First-principles data

| crystal | symmetry | system | method | remark | result |
|---|---|---|---|---|---|
| diamond cubic Si | Fd-3m | Cl on Si's site, charge +2, spin 1/2, about C2v symmetry, nucleus: Si with 4 Si at 2.35 to 2.37 Å, 3.54 Å from the atom with the most spin, mean of 4 alike | PBEsol on HSE06 geometries | another electronic state than HSE06's | spin-up minus spin-down electron count in the atom's Voronoi cell 0.006 electrons |
| beta-Si3N4 | P63/m | B on Si's site next to P on Si's site, charge +1, spin 1/2, about C1 symmetry, nucleus: P with 4 N at 1.65 to 1.67 Å, part of the defect, 4.1 Å from the atom with the most spin | DD-PBE0 on HSE06 geometries | - | spin-up minus spin-down electron count in the atom's Voronoi cell 0.000 electrons |
| m-hafnium dioxide | - | F_{O}–V_{O} pair, charge 0, spin 1/2, on the O site with 4 Hf at a mean 2.20 Å and the O site with 3 Hf at a mean 2.08 Å, about C1 symmetry, nucleus: Hf with 6 O at 2.04 to 2.25 Å, 3.29 Å from the atom with the most spin | r2SCAN on HSE06 geometries | - | spin-up minus spin-down electron count in the atom's Voronoi cell 0.086 electrons |
| 3C-SiC | F-43m | vacancy of C next to a vacancy of Si, 3C polytype, charge 0, spin 1, about C3v symmetry, nucleus: Si with 4 C at 1.83 to 1.91 Å, 1.83 Å from the atom with the most spin, mean of 3 alike | hybrid DFT (HSE06) | - | spin-up minus spin-down electron count in the atom's Voronoi cell 0.002 electrons; s-orbital spin population in the atom's PAW sphere -0.003 electrons; p-orbital spin population in the atom's PAW sphere -0.006 electrons; d contribution to the site's PAW-sphere spin magnetisation 0.007 electrons |
| sinoite (disilicon dinitride oxide) | - | F_{O}–V_{N} pair, charge +1, spin 1/2, about C1 symmetry, nucleus: Si with 1 O at 1.62 Å and 3 N at 1.71 to 1.72 Å, 2.92 Å from the atom with the most spin | r2SCAN on HSE06 geometries | this charge is never the stable one | spin-up minus spin-down electron count in the atom's Voronoi cell 0.009 electrons |
| α-quartz SiO2 | P3221 | Cu on Si's site, charge -2, spin 1/2, about C2 symmetry, nucleus: Cu with 4 O at 1.87 to 1.93 Å, part of the defect and with the most spin | PBEsol on HSE06 geometries | - | spin-up minus spin-down electron count in the atom's Voronoi cell 0.672 electrons |
| zinc-blende SiGe | - | Siᵢ center, an ordered alloy, charge +1, spin 1/2, about C1 symmetry, nucleus: Si with 1 Si at 2.34 Å and 3 Ge at 2.40 to 2.41 Å, 3.39 Å from the atom with the most spin | DD-PBE0 on HSE06 geometries | this charge is never the stable one; sensitive to the k-mesh | spin-up minus spin-down electron count in the atom's Voronoi cell 0.026 electrons |
| bixbyite indium sesquioxide | Ia3̄ | Ti_{In}–Oᵢ pair, charge 0, spin 1/2, on the In site with 6 O at a mean 2.19 Å, about C1 symmetry, nucleus: In with 6 O at 2.12 to 2.27 Å, 2.64 Å from the atom with the most spin | hybrid DFT (HSE06) | this charge is never the stable one | spin-up minus spin-down electron count in the atom's Voronoi cell 0.002 electrons; s-orbital spin population in the atom's PAW sphere -0.003 electrons; p-orbital spin population in the atom's PAW sphere -0.001 electrons; d contribution to the site's PAW-sphere spin magnetisation 0.002 electrons |
| anatase TiO2 | I41/amd | Fe on Ti's site, charge -2, spin 2, about D2d symmetry, nucleus: Ti with 6 O at 1.87 to 2.02 Å, 3.02 Å from the atom with the most spin, mean of 4 alike | PBEsol on HSE06 geometries | - | spin-up minus spin-down electron count in the atom's Voronoi cell -0.004 electrons |
| α-aluminium oxide | R3̄c | As_{Al} center, charge -3, spin 1/2, about C1 symmetry, nucleus: As with 2 O at 1.99 to 2.01 Å, part of the defect and with the most spin | PBEsol on HSE06 geometries | this charge is never the stable one | spin-up minus spin-down electron count in the atom's Voronoi cell 0.488 electrons |
| hafnium zirconate | Pc | Ti_{Hf} center, polar orthorhombic phase, Hf and Zr in alternate (001) planes, charge +1, spin 1/2, about C1 symmetry, nucleus: Zr with 7 O at 2.03 to 2.29 Å, 2.29 Å from the atom with the most spin | DD-PBE0 on HSE06 geometries | a lower, rearranged state exists | spin-up minus spin-down electron count in the atom's Voronoi cell -0.004 electrons |
| A-lanthanum(III) oxide | - | V_{O}–V_{O} pair, charge -2, spin 1, on the O site with 6 La at a mean 2.73 Å and the O site with 4 La at a mean 2.39 Å, about Cs symmetry, nucleus: La with 6 O at 2.34 to 2.73 Å, 6.73 Å from the atom with the most spin, mean of 2 alike | DD-PBE0 on HSE06 geometries | - | spin-up minus spin-down electron count in the atom's Voronoi cell 0.010 electrons |
| diamond (carbon) | - | Nᵢ center, charge 0, spin 1/2, about C2v symmetry, nucleus: C with 4 C at 1.50 to 1.55 Å, 2.22 Å from the atom with the most spin, mean of 4 alike | r2SCAN on HSE06 geometries | - | spin-up minus spin-down electron count in the atom's Voronoi cell 0.031 electrons |
| cubic yttrium(III) oxide | - | V_{Y} center, charge +2, spin 3/2, on the Y site with 6 O at a mean 2.28 Å, about C2 symmetry, nucleus: Y with 6 O at 2.20 to 2.40 Å, 2.4 Å from the atom with the most spin, mean of 2 alike | hybrid DFT (HSE06) | the state is in doubt; the ground state is unsure | spin-up minus spin-down electron count in the atom's Voronoi cell -0.004 electrons; s-orbital spin population in the atom's PAW sphere -0.001 electrons; p-orbital spin population in the atom's PAW sphere -0.001 electrons; d contribution to the site's PAW-sphere spin magnetisation -0.005 electrons; atomic f spin population ρf (PAW sphere) 0.001 electrons |
| HfSiO4 | I41/amd | vacancy of O next to a vacancy of O, charge -1, spin 1/2, about C1 symmetry, nucleus: Hf with 6 O at 2.13 to 2.58 Å, with the most spin | PBEsol on HSE06 geometries | this charge is never the stable one | spin-up minus spin-down electron count in the atom's Voronoi cell 0.290 electrons |
| cassiterite (stannic oxide) | - | Fe_{Sn} center, charge +1, spin 3/2, about D2h symmetry, nucleus: Sn with 6 O at 2.06 to 2.08 Å, 5.74 Å from the atom with the most spin, mean of 8 alike | PBEsol on HSE06 geometries | the ground state is unsure | spin-up minus spin-down electron count in the atom's Voronoi cell 0.000 electrons |